Calculated properties

## Pd₃CoN (P4/mmm)
DFT (PBE) results
mass density: 9.971 g/cm3
average nearest-neighbor distance: 2.133 Å
average nearest-neighbor distance around Co (CN = 2): 1.817 Å
average nearest-neighbor distance around Pd (CN = 2): 2.344 Å

## WTiO₄ (Pc)
SCAN results
remark: doubtful: it includes the strain energy of another functional's geometry
E_f: -2.57 eV atom⁻¹

## TaNb3AsP3 (Cm), Ge substituting for P (site 3 of 3), 1 in 9
r2SCAN+D3(BJ)-ATM results
remark: doubtful: it includes the strain energy of another functional's geometry
substitutional energy: 1.95 eV

## ordered Sc₀.₅Al₀.₅N (C2/m), point defect v_Al[0], under +1% of biaxial strain in the (11-20) plane ({110} on the underlying cubic axes), 36-atom cell
DFT (PBE) results
average outward breathing displacement of the defect's nearest neighbours: 0.146 Å
largest displacement of a host atom: 0.161 Å

## Ti₃CN₂(10-10) (P-3m1), 10.5 Å film
DFT (r2SCAN) results
density of states N(E) averaged over approximately E_F ± 0.2 eV: 0.357 states/eV per atom

## GeSb2Se2Te2 (R3m), sheet, 2 layers
hybrid DFT (HSE06) results
remark: doubtful: the step to a band edge, which was taken from another method's bands, may not hold here
VBM depth below vacuum: 5.27 eV

## ordered Ta₀.₅Nb₀.₅SeTe (P-6m2), point defect In_Nb, 25% In
PBE+D3(BJ) results
lattice parameter a: 3.570 Å
unit cell dimension c: 13.00 Å
⟨d_NN⟩ (dopant site, 6-fold coordination): 2.766 Å
ΔV_atom/V_atom: 2.678 %

## ordered In₀.₂₅Ga₀.₂₅Al₀.₅N (Pm)
DFT (PBEsol) results
highest Γ-point phonon frequency of the simulation cell: 757.5 cm-1
energy of mixing ΔE_mix (reference states: GaAlN₂ and InAlN₂, both in space group Pmn21): 20.59 meV/atom

## Sr₄H₃F₅ (P-43m)
DFT (r2SCAN) results
E_f: -2.90 eV atom⁻¹

## hessite (Ag₂Te), (010)-oriented surface, 4.4 Å film
DFT (PBEsol) results
electron affinity χ: 3.99 eV

## Bi₂Sb₂As₂Se₂Te₇, ultrathin sheet
PET-OMat-S (machine-learned potential) results
E_mix (reference: Bi₂Sb₄Se₂Te₇ and Bi₂As₄Se₂Te₇ sheets of the same type): -1.594 meV/atom

## Ti₂C (Fd-3m)
vdW-DF-C09 results
density of states N(E) averaged over approximately E_F ± 0.4 eV: 0.522 states/eV per atom